First-principles data

When MgSnO2 (space group Pm) is calculated with rev-vdW-DF2, the directionally averaged hole effective mass (harmonic mean) is 0.835 m_0.
When MgCd2ZnS4 (space group P3m1) ([1-100] axis strained uniaxially by +2%) is calculated with DFT (r2SCAN), the average transverse strain is -0.673 %.